Simulation summary

r²SCAN gives triclinic WMo2N6 in P1 a theoretical density of 5.89 g/cm^3, a formation energy with respect to competing phases of 98 meV atom⁻¹, an E_coh of 5.68 eV/atom and an electronic density of states at the Fermi level N(EF) of 0.11 per eV per atom.